Ba2NaIO6 (#225) by r2SCAN+rVV10 => volume 14.3 Å³/atom